Computed values

* Cr/Ga2AsP(001): DFT (r2SCAN) interface energy 1.45 J/m²
* HfW2/AlN(0001): DFT (r2SCAN) interface energy 1.87 J/m²
* TiSb/AlN(0001): DFT (r2SCAN) interface energy 1.77 J/m²
* HfRh3/c-BN(001): DFT (r2SCAN) interface energy 3.82 J/m²
* CoSn2 on GaP(110): DFT (r2SCAN) interface energy 0.81 J/m²
* Pt3Te4/AlN(0001): DFT (r2SCAN) interface energy 1.86 J/m²
* LaOs2/c-BN(110): DFT (r2SCAN) interface energy 2.94 J/m²
* Be/AlAs(110): DFT (r2SCAN) interface energy 1.78 J/m²
* BePd/InGaAs2(001): DFT (r2SCAN) interface energy 0.80 J/m²
* HfRh3/Ga2AsP(001): DFT (r2SCAN) interface energy 0.17 J/m²
* Sc/AlP(110): DFT (r2SCAN) interface energy -1.42 J/m²
* YRh/Ge(111): DFT (r2SCAN) interface energy -0.18 J/m²
* Hf2Ga3 on 3C-SiC(001): DFT (r2SCAN) interface energy 2.17 J/m²
* MoB/AlAs(001): DFT (r2SCAN) interface energy 2.07 J/m²
* CuGa2/Si(001): DFT (r2SCAN) interface energy 0.89 J/m²
* LaPd5 on diamond(001): DFT (r2SCAN) interface energy 4.11 J/m²
* Rh2Sb/α-Ga2O3(0001): DFT (r2SCAN) interface energy 1.61 J/m²
* ErAu/β-Ga2O3(-201): DFT (r2SCAN) interface energy -4.23 J/m²
* Ni3Sn4 on c-BN(110): DFT (r2SCAN) interface energy 3.66 J/m²
* ZrGe/BAs(001): DFT (r2SCAN) interface energy 0.66 J/m²
* Ru/SiGe(001): DFT (r2SCAN) interface energy -0.16 J/m²
* ReO3/GaN(10-10): DFT (r2SCAN) interface energy -1.13 J/m²
* Ir2Si/InGaAs2(110): DFT (r2SCAN) interface energy 1.12 J/m²
* Re on Ga2AsP(001): DFT (r2SCAN) interface energy 1.47 J/m²